α-alumina, pair made of F incorporated on the O sublattice and Mg incorporated on the Al sublattice, charge -1, spin 1/2, about C1 symmetry, nucleus: O with 4 Al at 1.85 to 1.98 Å, 1.87 Å from the atom with the most spin by HSE (remark: this charge is never the stable one) → local p-channel spin population (PAW-sphere projection) 0.022 electrons
HfO2 (space group Pca21), Zr on Hf's site next to Zr on Hf's site, charge -1, spin 1/2, about C1 symmetry, nucleus: O with 2 Hf at 2.01 to 2.08 Å and 1 Zr at 2.19 Å, 3.58 Å from the atom with the most spin by HSE (remark: the electron may be partly the host's own) → local p-channel spin population (PAW-sphere projection) 0.018 electrons
c-boron nitride, pair made of Mg incorporated on the B sublattice and Mg incorporated on the B sublattice, charge 0, spin 1, about C2v symmetry, nucleus: N with 4 B at 1.54 to 1.58 Å, 2.38 Å from the atom with the most spin, mean of 4 alike by HSE (remark: probably depends on the cell's size) → local p-channel spin population (PAW-sphere projection) 0.032 electrons